| formula | space group | case | functional | remark | result | measured |
|---|---|---|---|---|---|---|
| Zn₃PbSn₂As₂P₄ | #24 | - | GGA-PBEsol | doubtful: it includes the strain energy of another functional's geometry | E_mix (ref. Zn₃PbSn₂P₆ and Zn₃PbSn₂As₆, both P4̄m2) 1.142 meV/atom | - |
| HfZrTi4V2Si8 | Cmmm | - | GGA-PBEsol | - | E_form -0.52 eV/atom | - |
| MoN (molybdenum mononitride) | #194 | neutral N vacancy, N-rich case, periodic cell with 32 atoms | GGA-PBE | - | formation enthalpy 1.23 eV | - |
| MgCdZn₄O₆ | #143 | - | GGA-PBEsol | - | harmonic average of the effective mass of holes over crystal directions 0.484 mₑ; VRH shear modulus G 35.69 GPa; isotropic Young's modulus in the Voigt–Reuss–Hill (VRH) scheme 98.25 GPa; highest Γ-point phonon frequency of the simulation cell 563.6 1/cm; E_mix (ref. MgZn₂O₃ and CdZn₂O₃, both P31m) -6.289 meV/atom | - |
| In2AlPAs2 | Cm | Fe substituting for Al, 16.7% Fe | GGA-PBE | - | length of lattice vector a 13.91 Å; b-axis lattice constant 4.208 Å; c lattice constant 5.949 Å; mean dopant-site bond length (CN = 4) 2.411 Å; lattice volume change on a per-atom basis -0.297 % | - |
| PbSi₂N₄ | #122 | In atom occupying a Pb lattice site, 1 out of 4 | GGA-PBE | - | calculated largest gap near E_F 0.947 eV; calculated gap between the highest occupied and lowest unoccupied levels 0.000 eV | - |
| ordered YSc₀.₅Ga₀.₅N₂ | #8 | (010) facet, d_slab = 8.1 Å | r²SCAN | - | calculated lowest direct bandgap 0.949 eV | - |
| orthorhombic germanium selenide | - | - | HSE06@PBE | - | calculated VBM–CBM gap 1.15 eV | band gap = 1.16 eV (orthorhombic) |
| ordered Mg₀.₅Zn₀.₅HfO₃ | #146 | - | MACE-MPA-0+D3(BJ) (machine-learned potential) | - | VRH shear modulus G 82.39 GPa; isotropic Young's modulus in the Voigt–Reuss–Hill (VRH) scheme 211.9 GPa; highest Γ-point phonon frequency of the simulation cell 742.7 1/cm; ν_H 0.286; isotropic aggregate V_P 5.935 km s⁻¹; polycrystalline transverse sound velocity 3.249 km s⁻¹ | - |
| VSe₂ (vanadium diselenide) | #164 | - | PBE+D3(BJ) | - | DOS near E_F (about ±0.4 eV) 0.637 states/eV per atom; maximum atom-resolved spin moment 0.452 μ_B | - |
| AlTaO₄ (aluminum tantalate) | #109 | - | GGA-PBE | - | length of lattice vector a 6.534 Å; c lattice constant 5.960 Å | - |
| Rh | Fm-3m | - | r²SCAN | - | ν_H 0.256; isotropic aggregate V_P 6.355 km s⁻¹; polycrystalline transverse sound velocity 3.639 km s⁻¹; Debye temperature from elastic wave velocities 502.8 K | Poisson's ratio = 0.26 (fcc, 298 K, annealed), longitudinal speed of sound = 6 km/s, transverse speed of sound = 3470 m/s, Debye temperature = 478 K (calorimetric, low-temperature limit) |